Simulation summary

Q: What does HSE06 hybrid DFT give for the tantalum-scandium pair (TaHf–ScHf) in polar orthorhombic HfO₂ (Pca2₁, orthorhombic) (most favourable atomic arrangement for each defect charge) (remark: the supercell may bias an open shell's anisotropy; not checked against measurements)?
A: The formation enthalpy change ΔHf of the defect (q = -1, EF = E_VBM) at -1.5% hydrostatic volumetric strain is -9 meV, the formation enthalpy change ΔHf of the defect (q = -1, EF = E_VBM) at +1.5% hydrostatic volumetric strain is 8 meV, the formation enthalpy change of the defect in charge state -1 with -2% equibiaxial strain in the (001) plane, Fermi energy at the valence-band edge is -104 meV, the formation enthalpy change of the defect in charge state -1 with +2% equibiaxial strain in the (001) plane, Fermi energy at the valence-band edge is 28 meV, the ΔE^f (q = -1, EF = Ev, σ ∥ [100], ε = -1%) is -43 meV and the ΔE^f (q = -1, EF = Ev, σ ∥ [100], ε = +1%) is 37 meV.

Task: estimate the HSE06 hybrid DFT result for the scandium-lithium pair (ScMg–LiMg) in MgO (most favourable atomic arrangement for each defect charge) (remark: the supercell may bias an open shell's anisotropy; a charge isn't stable at this strain; not checked against measurements).
Answer: formation enthalpy change ΔHf of the defect (q = +1, EF = E_VBM) at -1.5% hydrostatic volumetric strain 68 meV, change in defect formation energy at -2% biaxial strain in the (001) plane, most favorable orientation, charge state +1, Fermi level at the VBM 155 meV, formation energy at -1% strain under [110] uniaxial stress relative to the unstrained crystal, charge state +1, energetically most favourable orientation, Fermi level at the valence band maximum 52 meV and formation energy at +1% strain under [110] uniaxial stress relative to the unstrained crystal, charge state +1, energetically most favourable orientation, Fermi level at the valence band maximum 1 meV